First-principles data

crystal	symmetry	system	method	remark	result
monoclinic F2O4Pb2S	C2/c, monoclinic	(001)-oriented surface, 16.4 Å thick layer	HSE06	-	valence band maximum below the vacuum level 6.57 eV
hexagonal HfSe (hafnium selenide)	P6_3/mmc, hexagonal	neutral vacancy on the Se sublattice (VSe), simulation box of 36 atoms	r2SCAN+SOC	-	average DOS within approximately ±0.4 eV of the Fermi level 0.354 states/eV per atom
trigonal cobalt(III) chloride	P-31m, trigonal	free-standing 2D crystal, 1L	HISS	-	CBM depth below vacuum 4.76 eV
La2Pt2Sn	P2/m	-	r²SCAN	-	cell volume per atom 25.3 Å^3/atom
monoclinic Sr-Y-Ag-Zn compound Sr9YAg4Zn2	Cm, monoclinic	pair in the middle configuration	HSE06	-	average DOS within approximately ±0.4 eV of the Fermi level 0.706 states/eV per atom
monoclinic hafnium digermanide	C2/c, monoclinic	Sb incorporated on the Ge sublattice (SbGe) (8-fold site), 1/20 substitution	r2SCAN+D3(BJ)-ATM	-	average DOS within approximately ±0.4 eV of the Fermi level 0.309 states/eV per atom
monoclinic ordered PbS0.75Se0.25	P2_1/m, monoclinic	-	LDA	doubtful: the gap is so narrow that the bands may be inverted	me* 0.12 mₑ
tetragonal ordered Sr0.5Ca0.5Ag	P4/mmm, tetragonal	-	PBEsol	-	average DOS within approximately ±0.2 eV of the Fermi level 0.761 states/eV per atom; Fermi-surface average of vF 4.876 10⁵ m/s; arithmetic mean of the Voigt and Reuss shear moduli 18.14 GPa; Hill-averaged Young's modulus 46.84 GPa; single-crystal elastic constant C11 56.22 GPa; single-crystal elastic constant C12 26.21 GPa
tetragonal Hf-Au-Ag compound HfAuAg	P4/mmm, tetragonal	(110)-oriented surface, 7.5 Å thick layer	HSE06	doubtful: it includes the strain energy of another functional's geometry	surface energy σ 1.32 J m-2
VMo3	Fm-3m	(110) surface, 4.4 Å film	r2SCAN+SOC	-	average DOS within approximately ±0.2 eV of the Fermi level 1.182 states/eV per atom
hexagonal ordered Co6Hf0.5Ti0.5Si4	P-6m2, hexagonal	-	PET-OMat-S (machine-learned potential)	-	bulk modulus B 207 GPa
tetragonal V-Mn-Al compound VMnAl2	P4/mmm, tetragonal	Re incorporated on the Mn sublattice (Re_{Mn}), 1/8 substitution	r²SCAN	-	average DOS within approximately ±0.4 eV of the Fermi level 0.590 states/eV per atom; spin polarisation near the Fermi level -5.54 %; total spin moment ms of the cell 22.48 μ_B; largest atomic spin magnetic moment 3.022 μ_B
β-beryllium oxide	-	Sb incorporated on the Be sublattice (SbBe), 1/32 substitution	HSE06	-	lattice constant a 4.676 Å; lattice constant c 2.707 Å; avg. dopant–NN distance (4 neighbors) 2.179 Å; lattice volume change on a per-atom basis 4.548 %
Pd6AuSb2	C2/m	(010) surface, 6.2 Å film	rev-vdW-DF2	-	average DOS within approximately ±0.2 eV of the Fermi level 0.599 states/eV per atom
tetragonal ordered Cd0.125Hg0.75Zn0.125Se	P-42m, tetragonal	neutral Se-on-Hg antisite (SeHg) (site 3 of 3), 32-atom supercell, referenced to the pure elements	optB88-vdW	doubtful: it includes the strain energy of another functional's geometry	formation energy E_f 1.37 eV
triclinic Ta-Nb-Mo compound TaNb3Mo	P-1, triclinic	Bi incorporated on the Ta sublattice (BiTa), 1/6 substitution	optB88-vdW	-	average DOS within approximately ±0.4 eV of the Fermi level 1.003 states/eV per atom
ScIn3Al4N8	C2	neutral In vacancy (site 1 of 2), 32-atom cell	r2SCAN+D3(BJ)-ATM	doubtful: the cell, or its vacuum, may be too small for this result	total spin moment ms of the cell 1 μ_B; largest atomic spin magnetic moment 0.640 μ_B
monoclinic PdV2Te6 (palladium vanadium telluride)	C2/m, monoclinic	-	HSE06+D3(BJ)	-	average DOS within approximately ±0.2 eV of the Fermi level 0.324 states/eV per atom; spin polarisation near the Fermi level 16.47 %; largest atomic spin magnetic moment 2.063 μ_B
triclinic ordered In0.75Al0.25As0.5Sb0.5	P1, triclinic	neutral vacancy on the In sublattice (VIn) (site 1 of 3), 32-atom supercell, referenced to the pure elements	PBEsol	doubtful	formation energy E_f 2.24 eV
Sc2Ge2O7	P21/c	-	r²SCAN	-	mass density 4.228 g/cm^3; nearest-neighbor distance averaged over all atoms 1.807 Å; lattice constant a 4.931 Å; unit cell dimension b 10.37 Å; lattice constant c 5.362 Å; cell angle beta (conventional cell) 96.14 °
hexagonal La2RhAs2 (lanthanum rhodium arsenide)	P6_3/mmc, hexagonal	(10-10)-oriented surface, 11.0 Å thick layer	HSE06	-	calculated Eg 0.00 eV
La2YNi2B2N3	I4/mmm	(100) surface, 7.3 Å film	LDA	-	average DOS within approximately ±0.2 eV of the Fermi level 0.476 states/eV per atom
monoclinic ordered Sr1.5Ca1.5Ga2P4	C2, monoclinic	-	PBEsol	-	heat of formation -0.89 eV/atom
WMoS2Te2	P-3m1	neutral Te interstitial, 48-atom cell, from the pure elements	optB88-vdW	doubtful: it includes the strain energy of another functional's geometry	formation energy E_f 2.84 eV